| Crystal | Space group | Method | Magnetic moment [μB per atom] |
|---|---|---|---|
| MnSn | P6/mmm | DFT-LDA | 0.99 |